## S_O near the a-HfO2/monolayer MoS2 interface, interface 1, depth 1.2 Å into a-HfO2, 3 hafnium neighbors
HSE06+D3(BJ) results
remark: one site in one model; a metastable level; includes a wider rearrangement of the stack; not converged with the cell's size; this method missed its lab check; includes rebonding
unrelaxed +3 → +2 transition level above the valence band of monolayer MoS2: 1.56 eV
Franck-Condon shift in the final state of the +3 → +2 charge transition: 1.12 eV
ΔQ = (Σ m_i ΔR_i²)^½ between charge states +3 and +2: 8.0 amu^½ Å